When BaPbTa2O6 (P4/mmm) is calculated with WC, the DOS within ~0.2 eV of EF is 0.346 states/eV per atom.